Simulation summary

[r2SCAN0] ordered Hg0.75Zn0.25S0.5Se0.5 in P3m1: calculated band gap = 1.25 eV
[DFT (PBEsol)] Ba2FeNbO6 in P4/mmm, P4/mmm ordered phase, 33% dissimilar pairs: calculated band gap = 0.00 eV